DFT results

According to ωB97M-V/SMD//B3LYP-D4 with no outer waters, [In(C$_5$H$_7$O$_2$)(OH)(H$_2$O)$_3$]⁺(aq) (octahedral, singlet, ligand bound by 2 carbonyl O; ligand, in any protonation state: acetylacetonate) has a lowest Wiberg bond order from In to the ligand's carbonyl O of 0.37, a highest Wiberg bond order from In to the ligand's carbonyl O of 0.38, a Wiberg index W_In–OH of 0.60 and an In–O(H2O) WBI of 0.26.